DFT results

HSE run on PdPtS₂ in Pmmm, #47 finished: calculated E_gap = 0.99 eV